crystal  symmetry  system  method  remark  result
GaAs:Al (F-43m, N_Al = 3.4×10²⁰ cm⁻³, 1.56% of Ga sites)  -  periodic charge-neutral doping, pristine r2SCAN lattice constants, SOC not included  LAK on r2SCAN geometries  the same calculation in HSE06 missed its lab check  calculated dopant-induced band-gap change ΔE_g between host-derived band edges 0.021 eV
the reaction N2H4* → NH2NH* + H* on Mo(321) precovered with 1.2 C6H6 per nm²  -  1.67 nm² cell  harmonic transition-state theory on r2SCAN+rVV10//rev-vdW-DF2  the same calculation in rev-vdW-DF2 missed its lab check on clean surfaces' barriers; any barrier to entering the layer is left out  decadic logarithm of the reactive sticking coefficient at 300 °C in the absence of blocking by the layer 0.0
cubic Y2O3  Ia-3  Ge on Y's site next to a vacancy of O, charge 0, spin 1/2, on the Y site with 6 O at a mean 2.28 Å, about C1 symmetry, nucleus: O with 4 Y at 2.21 to 2.35 Å, 3.86 Å from the atom with the most spin  DFT-HSE06  this charge is never the stable one  ¹⁷O HFC principal value A_ii (lowest in magnitude) -8.42 MHz; ¹⁷O principal hyperfine coupling constant (middle by magnitude) -9.09 MHz; ¹⁷O HFC principal value A_ii (greatest in magnitude) -16.9 MHz; core-polarization contribution to the ¹⁷O isotropic hyperfine coupling constant 1.78 MHz
interstitial O near the interface of SiO2 on the polar faces of Al0.25Ga0.75N  -  2.4 Å into the Al0.25Ga0.75N from interface 2, the N face, (000-1), of Al0.25Ga0.75N against SiO2, bonded to 2 Al + 2 Ga at charge +2, bonded to 2 Al + 1 Ga at charge -2  DFT-HSE06  one site in one model; shallow levels aren't counted; includes a wider rearrangement of the stack; the defect moves or rebonds away from this site  stable charge state q at E_F = E_V (Al₀.₂₅Ga₀.₇₅N) 2 e; q (E_F at Al₀.₂₅Ga₀.₇₅N CBM) -2 e
gas-phase protolysis Mo(CH2CHCH2)Cp(CO)2 + HN(CH3)2 → Mo(N(CH3)2)Cp(CO)2 + CH3CHCH2  -  -  transition-state theory with Eckart tunneling on PBE0-D3(BJ)//ωB97X-D3(BJ)  the same calculation in ωB97M-V missed its lab check on rates  log10 k at 100 °C (high-pressure limit, k in cm³ molecule⁻¹ s⁻¹) -29.0; log10 k at 200 °C (high-pressure limit, k in cm³ molecule⁻¹ s⁻¹) -26.1; log10 k at 300 °C (high-pressure limit, k in cm³ molecule⁻¹ s⁻¹) -24.2; log10 k at 400 °C (high-pressure limit, k in cm³ molecule⁻¹ s⁻¹) -22.7
Ir(C₂H₄)₂(acac)/N₂H₄ thermal ALD process for Ir on Ir(100)  -  doses: 10 Pa for 2 s then 100 Pa for 10 s, with 5 s purges, acac: acetylacetonate  a mean-field microkinetic model on RPBE//rev-vdW-DF2 (worse than guessing on published processes)  this model missed its lab check; the precursor already loosens a ligand as it lands; the model has no sink for the precursor's carbon, so any that stays limits growth; saturation is unsure, as dense layers rebuild the surface; no growth of Ir; that may be false, as this functional puts deposition too far uphill  net areal density of Ir atoms added per cycle at 300 °C 0.077 atoms/nm²
the aqueous oxidation of the Al-P bond of Al(OH)2(H2O)-PH2 (a cluster model of AlP) by H2O2  -  3 further explicit waters, etchant at 1 mol/L, an alternative to the lowest path found, multistep oxidation  ωB97M-V/C-PCM//B3LYP-D4  this method missed its lab check; probably too high, as this functional overestimates saddles with a long O-O bond; the metal has fewer neighbors than in many solids, so may react far more easily than its film; the metal may hold too few waters; ωB97M-V's barriers on metals are below measured ones  Δ‡G at 25 °C (greatest increase from the reactants or any preceding local minimum) 74.4 kJ mol⁻¹
Si  -  Sn–Al defect pair (Sn_{Si}–Al_{Si}), net magnetization 1 μB (q = 0), 0 μB (q = -1)  DD-r2SCAN  the pair isn't bound at some charges; the carrier changes its orbital on the way; from an extrapolated curve; such barriers missed their lab check, and real ones can be far lower  classical thermal barrier for electron capture from the 1D configuration-coordinate model, starting charge state 0 0.90 eV; Marcus electron-capture barrier, q = 0 1.46 eV; non-radiative hole-capture barrier by Marcus theory, starting from charge state -1 0.02 eV
amorphous InGaZnO₄ with 6.9 OH groups/nm²  -  Ga atom (in C2H7GaNO; bonded to O and N, and to 2 O of the surface) of the adsorbed product of the step O-Ga(NMe2)2* + H2O → O-Ga(NMe2)(OH)* + HNMe2 (earlier: Ga(NMe2)3 monomer binds at O-H and loses NMe2 as HNMe2), θ = 0.86 nm⁻²  r2SCAN on r2SCAN+rVV10 geometries  one small patch, and a learned potential made the glass; the surface is metastable, as it has a lower form; the product may have lower forms  ground-state q_Bader(Ga) 1.83 e; Bader charge on Ga in the core-hole state, including the charge of the hole 2.20 e; increase in the adsorbate's Bader electron population with the core hole (an overestimate of the charge transfer) 0.35
monoclinic ZrO2  P21/c  C on O's site next to Cl on O's site, charge 0, spin 1/2, on the O site with 4 Zr at a mean 2.21 Å and the O site with 3 Zr at a mean 2.09 Å, about C1 symmetry, nucleus: Zr with 6 O at 2.03 to 2.22 Å and 1 Cl at 2.44 Å, 4.71 Å from the atom with the most spin  DFT-HSE06  this charge is never the stable one; the sign means little, as η is near 1  ⁹¹Zr quadrupole coupling constant C_Q -23.5 MHz; EFG asymmetry parameter η 0.93
tetragonal GeO₂  -  P replacing O (P_{O}), each chemical potential set to the energy per atom of the pure element  DFT-HSE06  not checked against measurements  formation energy for E_F in the middle of the band gap 5.28 eV; favored charge state for the Fermi level at the gap center 5 e; formation energy (charge +5, Fermi level at VBM) -4.16 eV; formation energy (charge +3, Fermi level at VBM) -0.14 eV; formation energy (charge +1, Fermi level at VBM) 5.12 eV; formation energy (charge 0, Fermi level at VBM) 7.76 eV
O-precovered Ru(0001) (0.25 ML, hcp sites, 2×2)  -  surface Ru atom (bonded to H and 9 Ru, and to Si of the adsorbate; 1.1 Å below the adsorbate-free surface's top heavy atom) beside reacted SiH3(NEt2) (split into C4H11NSi (on O and Ru) and 2 × H (on Ru)), θ = 0.99 nm⁻²  r2SCAN on r2SCAN+rVV10 geometries  other products may be lower  ground-state q_Bader(Ru) -0.28 e; Bader charge on Ru in the core-hole state, including the charge of the hole -0.57 e
monoclinic HfO₂  P2₁/c  La–F defect pair (La_{Hf}–F_{O}), charge +1, spin 1/2, on the O site with 3 Hf at a mean 2.08 Å, about C1 symmetry, nucleus: Hf with 7 O at 2.02 to 2.46 Å, 2.04 Å from the atom with the most spin  PBEsol on HSE06 geometries  -  spin density integrated over the atom's Voronoi cell -0.009 electrons
otherwise clean pseudomorphic Si₀.₅Ge₀.₅(001)-2×1 on Si (−2.0% in-plane strain)  -  reaction GaCl2* → GaCl* + Cl* (decomposition of an adsorbed fragment; the group's Cl moves to a surface Ge atom that is two bonds from its site, and its Ga atom bonds to a surface Si atom that is two bonds from its site) at the two atoms of one dimer (Si-GaCl2 and Si-Cl), 2.36 nm² supercell  HSE06-D3(BJ)//r2SCAN+rVV10  r2SCAN+rVV10 missed its lab check on barriers; may be too high, as neighbouring dimers tilt alike at a saddle; one random arrangement of the alloy; other bonds change too; the saddle may be that of another motion; the surface rearranged as it relaxed  E_a,rev 0.50 eV
a-In–Ga–Zn–O with cation ratio In:Ga:Zn = 2:3:1  -  O atom (bonded to 2 In and 1 Ga; 3.47 Å from the defect) at interstitial H (charge +1; as a hydroxyl; nearest metals Ga at 2.4 Å, In at 2.5 Å, Ga at 2.5 Å, Ga at 2.8 Å and Ga at 3.0 Å)  HSE06 on r2SCAN geometries  such values missed their lab check; a learned potential made the glass; includes a lasting rearrangement of the glass  ¹⁷O quadrupolar coupling constant C_Q 2.64 MHz
B1 MgO in which 2 Mg atoms are replaced by Nb and 6 more by Li, in 16 formula units  -  lowest arrangement found, stress-free, space group Fmmm, pseudocubic axes a ≤ b ≤ c  DFT-PBEsol  not checked against measurements  unit-cell edge length a 4.148 angstrom; cell length b 4.243 angstrom; length of lattice vector c 4.243 angstrom; V per formula unit 18.67 Å^3; maximum deviation of the cell angles from 90° 0.3 deg